Task: estimate the PBEsol on HSE06 geometries result for a Si vacancy (charge -1; spin moment 1 μB; 7.7 Å into the Si from the interface; nearest its centre are Si at 1.2 Å, Si at 2.1 Å and Si at 2.1 Å) in a stack of SiO2-covered Si(001) strained by 1.5% in biaxial compression (remark: atoms' shifts narrowly missed their lab check; one small model of the interface).
Answer: defect-induced Si 2p BE shift without final-state effects (mean of 2 atoms 3.6 Å from the defect center, lower signed value of the 2 site types there) -0.16 eV, defect-induced chemical shift of the silicon 2p binding energy (initial state, one atom, higher-valued of 2 environments at 3.6 Å from the defect centre) -0.09 eV, initial-state Si 2p binding-energy shift caused by the defect, mean over 2 atoms 3.8 Å from the defect's centre, the 3rd highest in value of 3 sorts there -0.39 eV, defect-induced initial-state Si 2p binding-energy shift for one atom 3.8 Å from the defect center (2nd highest value among 3 site types at that distance) -0.35 eV, initial-state Si 2p binding-energy shift caused by the defect (mean over 2 atoms 3.8 Å from the defect's centre, the highest in value of 3 sorts there) -0.29 eV and initial-state contribution to the defect-induced Si 2p binding-energy shift of an atom 3.9 Å from the defect's center -0.43 eV